DFT results

r2SCAN meta-GGA predicts that the (110) face of Ca2PdO4 (space group Pbam, No. 55) (Ca termination above O and O) has an energy of filled surface states above the top of the valence band of 0.59 eV and an azimuthally averaged tensile surface stress of 0.3 N/m.
HSE06 hybrid DFT predicts that interstitial H in CaAu2O4 (space group I41/a) (remark: further charges may be stable) has a (+1/0) charge transition level above the VBM of 2.32 eV and a donor ionization energy (+1/0) of 1.03 eV.
r2SCAN meta-GGA gives the (010) face of Mn3B (space group Cmcm, No. 63) (Mn termination above 2 Mn) an azimuthally averaged tensile surface stress of 0.2 N/m.
r2SCAN meta-GGA gives the (110) face of Ag2GaBSe4 (space group I-4, No. 82) (Se termination above AgGa and, on the other side, Se termination above AgB) a surface energy γ̄ (mean of top and bottom surfaces) of 0.29 J m⁻² and a mean direction-averaged surface stress (tensile positive) of 0.9 N/m.